ordered CdS₀.₅Se₀.₅ (P4/mmm) by DFT-PBEsol => Hill-averaged shear modulus G_H 36.07 GPa, Hill-averaged Young's modulus 93.89 GPa, C11 123.5 GPa, C12 68.22 GPa, C13 44.45 GPa, C33 147.9 GPa
AgNiAl₂ (R3m) by EAM (force field) (remark: doubtful: it relaxed to a cell whose proportions differ from the given one's by over 8%) => Hill-averaged shear modulus G_H 36.15 GPa, Hill-averaged Young's modulus 97.47 GPa, C11 168.0 GPa, C12 86.83 GPa, C13 74.73 GPa, C33 155.8 GPa
Sb₃InS₃Se₃ (R3m) by PET-OMAD-S+D3(BJ) (machine-learned potential) => Hill-averaged shear modulus G_H 21.46 GPa, Hill-averaged Young's modulus 55.92 GPa, C11 82.89 GPa, C12 35.94 GPa, C13 34.03 GPa, C33 58.57 GPa
VRuO₄ (Cmmm) by SevenNet-0 (machine-learned potential) (remark: doubtful: it relaxed to a cell whose proportions differ from the given one's by over 8%) => Hill-averaged shear modulus G_H 66.54 GPa, Hill-averaged Young's modulus 181.9 GPa
ordered Ge₀.₇₅Sn₀.₂₅ (P4̄m2) by GFN1-xTB (tight binding) => Hill-averaged shear modulus G_H 27.83 GPa, Hill-averaged Young's modulus 73.61 GPa, C11 108.5 GPa, C12 43.77 GPa, C13 55.66 GPa, C33 94.15 GPa
Mo₂VTaO₁₁ (R3m) by PET-OMat-S+D3(BJ) (machine-learned potential) => Hill-averaged shear modulus G_H 31.69 GPa, Hill-averaged Young's modulus 82.16 GPa, C11 151.8 GPa, C12 73.09 GPa, C13 37.73 GPa, C33 69.33 GPa
half-Heusler NiTiSi by PBE+SOC => Hill-averaged shear modulus G_H 93.34 GPa, Hill-averaged Young's modulus 233.8 GPa, C11 264.9 GPa, C12 103.7 GPa, C44 103.0 GPa
Mn₃S₄ (Fd3̄m) by PET-OMat-S (machine-learned potential) (remark: not the ground state) => Hill-averaged shear modulus G_H 23.10 GPa, Hill-averaged Young's modulus 51.34 GPa, C11 33.54 GPa, C12 16.23 GPa, C44 43.47 GPa, ν_H 0.111
marcasite-type FeSe₂ (Pnnm) by DFT (r2SCAN) => Hill-averaged shear modulus G_H 101.9 GPa, Hill-averaged Young's modulus 240.7 GPa, ν_H 0.181, longitudinal sound velocity v_l (polycrystalline) 6.031 km/s, transverse sound velocity v_t of the polycrystalline aggregate 3.763 km/s
CaScSi (P4/nmm) by MACE-MPA-0 (machine-learned potential) => Hill-averaged shear modulus G_H 29.18 GPa, Hill-averaged Young's modulus 72.15 GPa, C11 88.16 GPa, C12 24.53 GPa, C13 33.30 GPa, C33 56.96 GPa
MoHfCN (P3m1) by PET-OMAD-S (machine-learned potential) => Hill-averaged shear modulus G_H 161.2 GPa, Hill-averaged Young's modulus 404.7 GPa, C11 487.9 GPa, C12 146.0 GPa, C13 146.5 GPa, C33 645.2 GPa
ZrWS₄ (P6̄m2) by GFN1-xTB (tight binding) (remark: doubtful: it relaxed to a cell whose proportions differ from the given one's by over 8%) => Hill-averaged shear modulus G_H 24.43 GPa, Hill-averaged Young's modulus 64.31 GPa, C11 148.8 GPa, C12 57.86 GPa, C13 18.49 GPa
TiMnCu₂S₄ (I4̄2m) by MACE-MPA-0 (machine-learned potential) (remark: not the ground state) => Hill-averaged shear modulus G_H 17.70 GPa, Hill-averaged Young's modulus 48.91 GPa, C11 82.63 GPa, C12 63.28 GPa, C13 60.87 GPa, C33 83.31 GPa
ordered AlP₀.₅As₀.₂₅Sb₀.₂₅ (Pm) by PET-OMat-S+D3(BJ) (machine-learned potential) => Hill-averaged shear modulus G_H 35.54 GPa, Hill-averaged Young's modulus 91.62 GPa, ν_H 0.289, empirically estimated Vickers hardness 5.366 GPa, longitudinal sound velocity v_l (polycrystalline) 6.006 km/s, transverse sound velocity v_t of the polycrystalline aggregate 3.272 km/s
PbSi₃C₂Ge₂ (P3m1) by PET-OMat-S (machine-learned potential) => Hill-averaged shear modulus G_H 51.35 GPa, Hill-averaged Young's modulus 128.8 GPa, C11 146.6 GPa, C12 56.97 GPa, C13 43.63 GPa, C33 209.5 GPa
CsCl-type RuSi (Pm-3m) by DFT-PBE => Hill-averaged shear modulus G_H 103.8 GPa, Hill-averaged Young's modulus 273.9 GPa, C11 496.5 GPa, C12 132.2 GPa, C44 69.87 GPa, ν_H 0.320